[HSE06] diamond-cubic Ge (Fd-3m), C on Ge's site next to interstitial H, at the measured lattice, charge 0, spin 1/2, about C3v symmetry, nucleus: Ge with 4 Ge at 2.44 to 2.45 Å, 5.98 Å from the atom with the most spin, mean of 3 alike (remark: the isotropic part lacks core polarization): isotropic ⁷³Ge hyperfine coupling a = -10.9 MHz, axial ⁷³Ge hyperfine coupling b (A∥ = a + 2b) = -1.19 MHz
[r2SCAN on HSE06 geometries] zinc-blende SiGe, zinc interstitial, an ordered alloy, charge +1, spin 1/2, about Td symmetry, nucleus: Ge with 4 Si at 2.40 Å, 4.81 Å from the atom with the most spin, mean of 4 alike (remark: the isotropic part lacks core polarization): isotropic ⁷³Ge hyperfine coupling a = -3.80 MHz, axial ⁷³Ge hyperfine coupling b (A∥ = a + 2b) = -0.09 MHz
[HSE06] rutile GeO2 (P42/mnm), Os on Ge's site, charge +1, spin 3/2, about D2h symmetry, nucleus: Ge with 6 O at 1.85 to 1.90 Å, 3.47 Å from the atom with the most spin, mean of 4 alike (remark: the ground state is unsure; the isotropic part lacks core polarization): isotropic ⁷³Ge hyperfine coupling a = -0.81 MHz, axial ⁷³Ge hyperfine coupling b (A∥ = a + 2b) = -0.13 MHz